{"formula": "Ni4 Pt1 Zn5", "sg": "C2/m", "case": "ε_[100] = -1.5%, uniaxial", "xc": "PBEsol", "strain energy E_s [meV atom⁻¹]": 1.060, "applied uniaxial stress (σ > 0 for tension) [GPa]": -1.799}
{"formula": "Br4 Ge1", "sg": "P-43m", "case": "biaxial ε_∥ = +4.5%, (001) plane", "xc": "SevenNet-0+D3(BJ) (machine-learned potential)", "strain energy E_s [meV atom⁻¹]": 3.838, "mean biaxial stress (tension positive) [GPa]": 0.359}
{"formula": "Mg3 Se2 Te1", "sg": "P3m1", "case": "biaxial ε_∥ = +0.75%, (0001) plane", "xc": "WC", "strain energy E_s [meV atom⁻¹]": 0.672, "mean biaxial stress (tension positive) [GPa]": 0.483}
{"formula": "HfS2", "case": "sheet, +3% uniaxial strain in its plane, at right angles to a shortest lattice vector", "xc": "PBE", "strain energy E_s [meV atom⁻¹]": 8.035, "2D uniaxial stress σ (positive in tension) [N/m]": 2.194}
{"formula": "O4 Ti1 V1", "sg": "Pc", "case": "ε_[010] = -2.25%, uniaxial", "xc": "PET-OMat-S (machine-learned potential)", "strain energy E_s [meV atom⁻¹]": 2.607, "applied uniaxial stress (σ > 0 for tension) [GPa]": -3.542}
{"formula": "Ni3 Pt1 Si4", "sg": "P21", "case": "ε_[001] = +1.5%, uniaxial", "xc": "MACE-MPA-0 (machine-learned potential)", "strain energy E_s [meV atom⁻¹]": 0.620, "applied uniaxial stress (σ > 0 for tension) [GPa]": 1.039}
{"formula": "Ge1 O7 Sc2 Si1", "sg": "Cm", "case": "biaxial ε_∥ = +1.6%, (001) plane", "xc": "HSE06", "remark": "doubtful: it includes the strain energy of another functional's geometry", "strain energy E_s [meV atom⁻¹]": 1.659}
{"formula": "B1 C1 W1 Zr1", "sg": "R3m", "case": "strained +2.25% in shear between [0001] and [1-100]", "xc": "PET-OMat-S (machine-learned potential)", "strain energy E_s [meV atom⁻¹]": 4.086, "shearing stress (τ) [GPa]": 4.873}
{"formula": "Hf2 S1", "sg": "P63/mmc", "case": "biaxial ε_∥ = +0.5%, (11-20) plane", "xc": "PET-OMat-S (machine-learned potential)", "strain energy E_s [meV atom⁻¹]": 0.743, "mean biaxial stress (tension positive) [GPa]": 1.198}
{"formula": "ordered In0.4Ga0.2Al0.4P", "sg": "Cm", "case": "biaxial ε_∥ = -2%, (010) plane", "xc": "PET-OMat-S (machine-learned potential)", "strain energy E_s [meV atom⁻¹]": 8.306, "mean biaxial stress (tension positive) [GPa]": -2.982}
{"formula": "PbSi2C3", "sg": "Imm2", "case": "+2.4% uniaxial strain along [010], other dimensions held", "xc": "PBEsol+D3(BJ)", "strain energy E_s [meV atom⁻¹]": 8.573, "applied uniaxial stress (σ > 0 for tension) [GPa]": 9.133}
{"formula": "Mo2SSe3", "sg": "P-3m1", "case": "+1.6% biaxial strain in the (0001) plane", "xc": "PBE+D3(BJ)", "strain energy E_s [meV atom⁻¹]": 6.634, "mean biaxial stress (tension positive) [GPa]": 3.544}